First-principles data

reaction Ti(C6H6)2(g) + 3 Al(CH3)3(g) → Al3Ti(s) + 7/2 C6H6(g) + 9 H2(g) by ωB97M-V with measured sublimation enthalpies and rev-vdW-DF2's formation energy of the solid (remark: this method missed its lab check) -> reaction enthalpy at 298 K 1.34 eV